{"compound": "t-HfO₂ (100) slab in vacuum (P42/nmc, 8 cation layers)", "system": "indices w.r.t. 3.6×3.6×5.2 Å cell, O swapped for 2 F on both sides, 1× per side per 37 Å²", "method": "PBEsol on r²SCAN+rVV10 geometries", "remark": "not checked against measurements; it may have no barrier to the lower form; rough, as the bare film leaves this phase; only metastable", "energy of the exchange reaction between the bare film and HF, evolving H₂O, per O replaced by 2 F (negative if exothermic) [eV]": -1.986}
{"compound": "isolated slab with 8 metal-atom layers built from bulk ferroelectric Pca21 ZrO₂ in the (011) orientation", "system": "polar along c, F⁻ addition (positive face) paired with O-to-F exchange (negative face), 2 of each per cell, in-plane area 38 Å²", "method": "r²SCAN on r²SCAN+rVV10 geometries", "remark": "not checked against measurements; includes the effect of the field from its faces' net charge; it may have no barrier to the lower form; rough, as the bare film leaves this phase; only metastable", "total-energy change from the pristine slab per charge pair introduced at the surfaces, with HF as reactant and H₂O as product (negative = exothermic) [eV]": -1.704}
{"compound": "a free-standing (001) film of 6 cation layers cut from polar orthorhombic (Pca21) Hf0.5Zr0.5O2", "system": "polar axis c, Hf and Zr in alternate planes, with 1 × (O replaced by 2 F) on each face per 26 Å² cell, faces named by its polarization as cut", "method": "r²SCAN on r²SCAN+rVV10 geometries", "remark": "not checked against measurements; the film left that phase as it relaxed, and what it became depends on the search; rough, as the bare film leaves this phase", "energy of the exchange reaction between the bare film and HF, evolving H₂O, per O replaced by 2 F (negative if exothermic) [eV]": -2.703}